Calculations on one Xe atom in densified amorphous SiO2 (at one cell's bottleneck, in a ring of 7 Si and 7 O atoms, centred 1.89 Å from the nearest atom of the undisturbed glass, closest contact Xe to O 2.73 Å) with r²SCAN+rVV10 (remark: the glass is a bond-switching model) yield a hop distance over the barrier of 4.4 Å, a largest net host-atom displacement for the hop across the barrier of 0.9 Å, a migration energy E_m for that individual jump from its shallower side, computed with coarser settings of 1.97 eV and a single-hop migration barrier from the deeper site (coarser settings) of 2.24 eV.
With r²SCAN+rVV10, we obtain for Ni adatom on a free-standing 1H-MoTe2 monolayer with a V_Te2 column vacancy (top and bottom Te of the same column missing) (adsorbed state, relaxed) (remark: this method missed its lab check) a normal distance to the central plane of the 2D layer of 1.80 Å.
Calculations on a copper interstitial (Cu_{i}) in β-Ga2O3 [C2/m, monoclinic] (μ_i = μ_i(pure element) for every species) with r²SCAN with HSE06 band edges (remark: a lower state may be missing; not checked against measurements) yield a defect formation energy with E_F halfway between the VBM and CBM of 1.71 eV and an energetically most favorable charge state, Fermi level halfway between VBM and CBM of 1 e.
Calculations on the Σ5 (001) twist grain boundary in CsCl-type RuAl with RPBE (remark: not checked against measurements; a lower structure may exist; the work of separation may be too high) yield a separation work of 3.28 J/m².